Formula	Symmetry	Theory	Result
Cu4Au5Zn4	I4/m	DFT (r2SCAN)	theoretical energy band gap 0.00 eV
KIn2PuI6	R3	r2SCAN+rVV10 shifted to the HSE06 gap	refractive index in the long-wavelength limit 2.06; electronic dielectric constant 4.23; index of refraction n for 589 nm light 2.21; optical anisotropy Δn in the long-wavelength limit 0.045; birefringence at a wavelength of 589 nm 0.119; photon energy hν at the 1 per micron onset of direct absorption 2.18 eV
BaZn2Hf2O7	I4/mmm	DFT (r2SCAN)	B0 167 GPa
NaCa2PuF8	I4/mmm	r2SCAN+U	Bader volume averaged over Na sites 8.2 Å^3; Bader volume averaged over Ca sites 11.4 Å^3; Bader volume averaged over Pu sites 17.7 Å^3; Bader volume averaged over F sites 14.7 Å^3
BaN2	I4/mmm	hybrid DFT (HSE06)	theoretical energy band gap 0.75 eV
CoRhSi	P4/nmm	DFT (r2SCAN)	Co-3d N(EF) per eV per Co atom 0.62; Rh-4d N(EF) per eV per Rh atom 0.31; Si-3p N(EF) per eV per Si atom 0.12
K2Ti2S5	C2/c	r2SCAN+SOC	valence-band spin splitting Δv 0.00 meV; coefficient α of the SOC-induced valence-band spin splitting 0.00 eV Å; spin splitting of the conduction band 0.00 meV; conduction band spin splitting parameter αc 0.00 eV Å
SrFeF5	P21/c	r2SCAN+U shifted to the HSE06 gap	nc(589 nm) 1.54; refractive index at 589 nm for light polarized along b 1.54; refractive index at 589 nm normal to the bc plane 1.57
Mg4Au3Ge	P4/mmm	DFT (r2SCAN)	Drude plasma energy ħΩ_p 8.13 eV; RMS Fermi velocity 12.5 ×10⁵ m/s; ρλ 9.77 ×10⁻¹⁶ Ω m²; minimum plasma frequency 7.18 eV; highest plasma frequency ωp in any direction 8.57 eV; ρ0λ along the best axis 9.00 ×10⁻¹⁶ Ω m²
Y2Co3Ni	R-3m	DFT (r2SCAN)	average volume per atom 15.5 Å^3/atom
RbSr2Cr2F11	I4/mmm	r2SCAN+U	Vzz at the Rb nucleus -4.47 ×10²¹ V/m²; EFG asymmetry (Rb) 0.00; Rb NQCC (absolute value) 14.4 MHz; max. NQR freq. (Rb) 7.21 MHz; Vzz at the Sr nucleus -1.06 ×10²¹ V/m²; EFG asymmetry (Sr) 0.00
CaIrSiN	P4/nmm	DFT (r2SCAN)	ρλ product along the least favorable axis 145 ×10⁻¹⁶ Ω m²